Simulation summary

Task: estimate the HSE06 result for NbW4Mo [C2/m] (remark: doubtful: it includes the strain energy of another functional's geometry).
Answer: E_form -0.06 eV/atom